DFT results

Formula, Symmetry, Functional, Density of states N(E) averaged over approximately E_F ± 0.4 eV [states/eV per atom]
C2N5Nb6W, #1, BEEF-vdW, 0.314